DFT results

crystal	system	method	remark	result
a free-standing (100) film of 8 cation layers cut from tetragonal (P42/nmc) Hf0.5Zr0.5O2	indexed on a 3.6 × 3.6 × 5.2 Å cell, Hf and Zr in alternate planes, with 2 × (O replaced by 2 F) on each face per 37 Å² cell	r2SCAN on r2SCAN+rVV10 geometries	not checked against measurements; it may have no barrier to the lower form; only metastable	surface energy (mean of both faces, relative to the crystal and free HF and H2O at 0 K) -0.49 J/m²; energy relative to the bulk monoclinic (P21/c) phase and free HF and H2O at 0 K -27.5 meV per cation; magnitude of the difference between its faces' vacuum levels 0.00 eV
unsupported (112) nanosheet comprising 5 cationic layers of t-HfO2 (P42/nmc)	pristine surface, fixed symmetry, indexed using lattice parameters 3.6, 3.6 and 5.2 Å	r2SCAN+rVV10	not checked against measurements; keeps its phase only while its symmetry is held	surface energy (mean of both faces) 2.15 J/m²; energy relative to the bulk monoclinic (P21/c) phase 1103.1 meV per cation; energy above the lowest structure found for this film 88 meV per cation; magnitude of the difference between its faces' vacuum levels 0.00 eV
slab model of the antipolar orthorhombic Pbca ZrO2 (211) surface (free-standing, 3 cation layers)	Miller indices referred to a 10.1 × 5.3 × 5.1 Å cell, clean surface	r2SCAN+rVV10	not checked against measurements	surface energy (mean of both faces) 1.48 J/m²; energy relative to the bulk monoclinic (P21/c) phase 723.4 meV per cation; energy of the crystal that it was cut from relative to the bulk monoclinic (P21/c) phase 21.0 meV per cation; magnitude of the difference between its faces' vacuum levels 0.00 eV